Computed values

Compound & Symmetry & Functional & Remark & Largest atomic moment [μB] & Magnetisation [T] & Lead of parallel spins over the best other order [meV per magnetic atom] \\
\hline
VIn2Te4 & P-3m1, No. 164 & r2SCAN+rVV10 & the magnetic order is undecided & 2.60 & 0.00 & -1 \\
MoCl5 & Pnna & r2SCAN+U+rVV10 & - & 0.78 & 0.00 & -2 \\